gas-phase reaction BiMe2(OiPr) → BiMe2 + OiPr by ωB97M(2)//PBE0-D3(BJ) (remark: not checked against measurements) -> bond dissociation enthalpy at 298 K 265.6 kJ/mol